First-principles data

WC predicts that cubic IrRu in Pm-3m, No. 221 has a net magnetic moment of 0.37 μB/atom.

OFR2 predicts that cubic HfFe₅ in F-43m, No. 216 (+3.6% [110] uniaxial strain) has a net magnetic moment of 1.87 μB/atom.

DFT (LDA) predicts that LiMn3S4F2 in P-3m1 (+1% uniaxial strain along [11-20]) has a net magnetic moment of 1.19 μB/atom.

AM05 predicts that cubic PtNi₇ in Fm-3m, No. 225 has a net magnetic moment of 0.60 μB/atom.

DFT (LDA) gives cubic MgYNiCu in F-43m, No. 216 (in the MgScNiCu lattice) a net magnetic moment of 0.00 μB/atom.

rev-vdW-DF2 gives orthorhombic Fe₆Ni₃SiGe₂ in Imm2, No. 44 a net magnetic moment of 1.19 μB/atom.

optB86b-vdW predicts that tetragonal Sc₃Co₂Ga in P4/mmm, No. 123 has a net magnetic moment of 0.12 μB/atom.

hybrid DFT (HSE06) gives tetragonal LaTi₂InC in P4/mmm, No. 123 (in the LaTi₂AlC lattice) a net magnetic moment of 0.42 μB/atom.

r2SCAN+D3(BJ) gives alpha-AuO₂F₆ (under 1 GPa) a net magnetic moment of 0.11 μB/atom.

LAK gives tetragonal LaTi₂Ga₂ in I4/mmm, No. 139 a net magnetic moment of 0.47 μB/atom.

DFT (LDA) predicts that hexagonal TaNiP in P-6m2, No. 187 (in the HfNiP lattice) has a net magnetic moment of 0.00 μB/atom.

PBEsol+SOC gives cubic Sr₂VWO₆ in Fm-3m, No. 225 (remark: not the ground state) a net magnetic moment of 0.08 μB/atom.

PBEsol+SOC predicts that hexagonal TiMnPb in P6₃/mmc, No. 194 (remark: doubtful) has a net magnetic moment of 0.77 μB/atom.

DFT (r2SCAN) predicts that hexagonal Ag₂CoSn in P6₃/mmc, No. 194 (in the Mg₂CoSn lattice) has a net magnetic moment of 0.37 μB/atom.

PBE0 gives monoclinic In₂CrN₃ in C2/m, No. 12 a net magnetic moment of 0.00 μB/atom.

DFT (r2SCAN) gives hexagonal ZnCo₃Ge₂ in P6/mmm, No. 191 a net magnetic moment of 0.37 μB/atom.

MS-B86bl gives cubic Sr₂ZrMnO₆ in Fm-3m, No. 225 (remark: not the ground state) a net magnetic moment of 0.30 μB/atom.

DFT (PBEsol) predicts that cubic MnPb in P2₁3, No. 198 has a net magnetic moment of 1.54 μB/atom.

vdW-DF-cx gives monoclinic CsVTe₂ in C2/c, No. 15 a net magnetic moment of 0.50 μB/atom.

PBEsol+SOC predicts that orthorhombic Hf₂ZrVN₄ in Pmmm, No. 47 has a net magnetic moment of 0.16 μB/atom.

HISS gives cubic chromium disulfide (CrS₂) in Pa-3, No. 205 a net magnetic moment of 0.67 μB/atom.

optB88-vdW+SOC gives orthorhombic Cr₂FeAl in Pmmm, No. 47 ((001) biaxial strain, ε = +2.4%) (remark: doubtful) a net magnetic moment of 0.25 μB/atom.

PBEsol+SOC predicts that tetragonal GdSnN in P4/nmm, No. 129 (under 2 GPa) has a net magnetic moment of 2.18 μB/atom.

LDA+SOC gives tetragonal Ni₂PdIn in P4/mmm, No. 123 (in the Ni₂AuIn lattice) a net magnetic moment of 0.00 μB/atom.

DFT (r2SCAN) gives tetragonal NbCoGa₂ in P4/mmm, No. 123 a net magnetic moment of 0.15 μB/atom.

HISS gives cubic Co₂AlSi in Fm-3m, No. 225 (biaxially strained by +1.6% in the (110) plane, cell otherwise fixed) a net magnetic moment of 0.37 μB/atom.

PBEsol+U predicts that trigonal InMnGaF₆ in P312, No. 149 (biaxially strained by +3% in the (0001) plane, cell otherwise fixed) has a net magnetic moment of 0.56 μB/atom.

DFT (r2SCAN) predicts that orthorhombic FePd₂Pt in Fmmm, No. 69 has a net magnetic moment of 1.06 μB/atom.

r2SCAN+rVV10 predicts that tetragonal InMnP in P4/nmm, No. 129 (in the MgMnP lattice) has a net magnetic moment of 0.50 μB/atom.

rev-vdW-DF2 gives rhombohedral Ba₂OsBiO₆ in R-3, No. 148 (-0.75% [1-100] uniaxial strain) (remark: not the ground state) a net magnetic moment of 0.30 μB/atom.

OFR2 predicts that trigonal CrTiSi₃C₅ in P3m1, No. 156 has a net magnetic moment of 0.20 μB/atom.

DFT (r2SCAN) predicts that rhombohedral LaFeO3 in R-3c (+2.4% biaxial strain in the (0001) plane) has a net magnetic moment of 1.00 μB/atom. When unstrained LaFeO3 (orthorhombic perovskite, Pnma) is measured, the saturation moment per atom is 0.0088 μB (single crystal, in a saturating field, weak ferromagnetic moment of canted antiferromagnet, bulk).